crystal & case & method & remark & mean energy of adsorption per adsorbed species at 0.9 nm⁻² (more negative = stronger binding, zero = unbound) [eV] & mean energy of adsorption per adsorbed species at 3.7 nm⁻² (more negative = stronger binding, zero = unbound) [eV] \\
\hline
NH3 adlayer on Al-terminated RuAl(100) & slab cell with a surface area of 1.07 nm² & r2SCAN+rVV10//rev-vdW-DF2 & not checked against measurements & -1.00 & -0.83 \\